First-principles data

| crystal | symmetry | case | functional | result |
|---|---|---|---|---|
| Zr3PtRhPdAlIn2 | Pm | - | DFT-PBEsol | DOS near EF (about ±0.4 eV) 0.404 states/eV per atom; arithmetic mean of the Voigt and Reuss shear moduli 68.67 GPa; VRH Young's modulus 178.4 GPa; maximum zone-centre vibrational frequency of the computational cell 325.9 cm⁻¹; Voigt-Reuss-Hill Poisson ratio ν_VRH 0.299; polycrystalline longitudinal sound velocity 5.040 km s⁻¹ |
| Hf2ZrVS8 | P2/m | P substituting for S (next to 2 Hf and 1 V), 1 in 16 | HSE06+D3(BJ) | DOS near EF (about ±0.4 eV) 0.016 states/eV per atom; total spin moment per cell 1 μ_B; maximum site-projected spin moment 1.107 μ_B |
| Ru3V5 | Cmmm | - | MS-PBEl | DOS near EF (about ±0.4 eV) 0.887 states/eV per atom |
| Mg3Hf2TaN6 | C2/m | neutral Mg-on-Hf antisite, 36-atom cell | DFT (r2SCAN) | DOS near EF (about ±0.4 eV) 0.091 states/eV per atom |
| W2N | P63/mmc | C substituting for N, 1 in 8 | hybrid DFT (HSE06) | DOS near EF (about ±0.4 eV) 0.374 states/eV per atom |
| AlGa2HfZn3 | C2/m | - | DFT-PBEsol | DOS near EF (about ±0.4 eV) 0.301 states/eV per atom; arithmetic mean of the Voigt and Reuss shear moduli 52.59 GPa; VRH Young's modulus 131.8 GPa; maximum zone-centre vibrational frequency of the computational cell 338.2 cm⁻¹; formation energy referenced to the R-3m phases of HfZn3Ga3 and HfZn3Al3 -4.329 meV/atom; Voigt-Reuss-Hill Poisson ratio ν_VRH 0.253 |
| Si4TaZr5 | P4/m | - | DFT-PBEsol | DOS near EF (about ±0.4 eV) 0.609 states/eV per atom |
| AgBiLa2 | P4/mmm | cadmium on the silver site (Cd_Ag), sublattice concentration 1/8 | HSEsol | DOS near EF (about ±0.4 eV) 0.702 states/eV per atom |
| NbPdGe | P-62m | neutral H interstitial, 27-atom cell | AM05 | DOS near EF (about ±0.4 eV) 0.665 states/eV per atom |
| Ag7Au4Sb | C2/m | neutral silver monovacancy (V_Ag) (site 2 of 4), 36-atom supercell | DFT (r2SCAN) | DOS near EF (about ±0.4 eV) 0.252 states/eV per atom |
| Ti7VC4 | R3m | - | HLE17 | DOS near EF (about ±0.4 eV) 0.783 states/eV per atom |
| HfRu3Sc2 | P4/mmm | neutral antisite scandium on the hafnium sublattice (Sc_Hf), 24-atom supercell | r²SCAN+SOC | DOS near EF (about ±0.4 eV) 0.727 states/eV per atom |
| Y2IrPt3Al4 | P-4m2 | neutral Y vacancy, 40-atom cell | DFT (r2SCAN) | DOS near EF (about ±0.4 eV) 0.505 states/eV per atom |
| MgPd6W | P4/mmm | neutral magnesium monovacancy (V_Mg), 32-atom supercell | r²SCAN-L | DOS near EF (about ±0.4 eV) 0.496 states/eV per atom |
| Ni3Si4 | C2/m | - | DFT (r2SCAN) | DOS near EF (about ±0.4 eV) 0.305 states/eV per atom |
| ZrRh5Si | P4/mmm | neutral Rh-on-Si antisite, 28-atom cell | DFT (r2SCAN) | DOS near EF (about ±0.4 eV) 0.924 states/eV per atom |